First-principles data

Calculations on AlSe (space group R3m) with r²SCAN yield a computed electronic band gap of 1.73 eV.

Calculations on Hf₂Sb₂H (space group C2/m) with r²SCAN yield a computed electronic band gap of 0.00 eV.

Calculations on rock-salt SnTe (space group Fm-3m) with HSE06 yield a computed electronic band gap of 0.25 eV. Measurements on it find a band gap of 0.3 eV (0 K).

Calculations on NaYO₂ (space group C2/c) with r²SCAN yield a computed electronic band gap of 5.07 eV.

Calculations on chalcopyrite BeGeAs₂ with r²SCAN yield a computed electronic band gap of 0.92 eV.

Calculations on Ca₆TiO₈ (space group Fm3̄m) with HSE06 yield a computed electronic band gap of 5.25 eV.

Calculations on BaGa₃Sn (space group I4mm) with r2SCAN+rVV10 yield a computed electronic band gap of 0.00 eV.

Calculations on Ba2GaTe4 (space group P21/c) with HSE06 yield a computed electronic band gap of 1.07 eV.

With HSE06, we obtain for KNdO₂ (space group R3̄m) (remark: 4f levels left out) a computed electronic band gap of 5.16 eV.

Calculations on In2O2(TeO3) (space group P21/c) with HSE06 yield a computed electronic band gap of 4.07 eV.

With DD-r2SCANH, we obtain for MgScAlO₄ (space group R3m) a computed electronic band gap of 7.68 eV.

Calculations on CsSCN (space group Pnma) with HSE06 yield a computed electronic band gap of 5.45 eV.